Computed values

Compound & Space group & Case & Functional & Remark & Result & experimental value \\
\hline
Hf2Si3C5 & P3m1 & P substituting for C (site 5 of 5), 1 in 15 & HSEsol & - & theoretical largest gap near E$_{F}$ 1.650 eV; theoretical gap between the highest occupied and lowest unoccupied levels 0.000 eV & - \\
InAl3N4 & P3m1 & neutral N vacancy (site 1 of 4), 32-atom cell & GGA-PBE & - & mean radial shift ⟨Δr⟩ of the defect's first neighbours (negative if inward) 0.012 Å; largest host-atom relaxation distance 0.053 Å & - \\
monoclinic sodium hydroxide(010) & - & 5.1 Å film & r²SCAN & - & ionization potential 4.44 eV & - \\
orthorhombic magnesium zinc oxide (Mg$_{4}$ZnO$_{5}$) & Immm, no. 71 & - & PBE+D4+U & doubtful & directionally averaged hole effective mass (harmonic mean) 2.708 m_e & - \\
rhombohedral Zn$_{2}$STe(11-20) & R3m, no. 160 & 8.1 Å film & GGA-PBEsol & - & specific surface energy 0.26 J/m2 & - \\
monoclinic VSnS$_{3}$Se & P2$_{1}$/m, no. 11 & - & r2SCAN+rVV10 & - & density of states within about 0.4 eV of the Fermi energy 0.488 states/eV per atom; spin polarization P close to the Fermi level 58.49 %; max. atomic spin moment m$_{s}$ 1.293 Bohr magnetons & - \\
cubic carbon(111) & Fd-3m, no. 227 & 10.3 Å film, hydrogen-capped & PET-MAD-S 1.6 (machine-learned potential) & - & γ (relative to bulk and molecular H$_{2}$) -0.774 J/m2 & - \\
tetragonal palladium silicide & I4/mmm, no. 139 & Pt replacing Pd, under +1.5% of biaxial strain in the (001) plane, 1 in 16 & PET-MAD-S 1.6 (machine-learned potential) & - & energy of substitution -0.25 eV & - \\
Ni7Ag & Fm-3m & Co substituting for Ni (next to 2 Ag and 10 Ni), 14.3% Co & WC & - & density of states within about 0.4 eV of the Fermi energy 1.445 states/eV per atom; spin polarization P close to the Fermi level -65.53 %; total magnetic moment per cell 4.939 Bohr magnetons; max. atomic spin moment m$_{s}$ 1.702 Bohr magnetons & - \\
rhombohedral sodium lithium niobium oxide (Na$_{3}$LiNb$_{4}$O$_{12}$) & R3, no. 146 & - & GGA-PBEsol & - & volume per atom 11.7 Å³/atom & - \\
hexagonal niobium tungsten selenide (NbWSe$_{4}$) & P-6m2, no. 187 & neutral Nb antisite on the W site, 24-atom cell, from the pure elements & r2SCAN+D3(BJ) & - & ΔE$_{f}$ -1.13 eV & - \\
orthorhombic hafnium titanate & Pmmm, no. 47 & - & HSE & - & theoretical VBM–CBM gap 3.26 eV & HfTiO4 (orthorhombic, Pbcn): optical gap = 3.42 eV (nanostructure, nanocrystalline sputtered film, allowed indirect transition, optical transmission) \\
monoclinic gallium aluminum indium oxide (Ga$_{2}$AlInO$_{6}$) & Cm, no. 8 & - & GGA-PBE & - & mass density 5.399 g cm⁻³; average nearest-neighbor distance 1.875 Å; a 12.71 Å; b-axis length 3.147 Å; length of lattice vector c 5.939 Å; angle between the a and c axes of the conventional cell 102.4 deg & - \\
tetragonal hafnium zirconium oxide (Hf$_{3}$ZrO$_{8}$) & I-42m, no. 121 & neutral Hf vacancy defect (site 1 of 2), 24-atom cell, from the pure elements & GGA-PBEsol & - & ΔE$_{f}$ 17.04 eV & - \\
tetragonal tin silicide (SnSi$_{2}$) & I-4m2, no. 119 & Al replacing Sn, 1 in 10 & SevenNet-0 (machine-learned potential) & - & energy of substitution -0.29 eV & - \\
orthorhombic tin germanide (SnGe$_{7}$) & Amm2, no. 38 & neutral Sn vacancy defect, 32-atom cell & GFN1-xTB (tight binding) & - & density of states within about 0.4 eV of the Fermi energy 0.247 states/eV per atom & - \\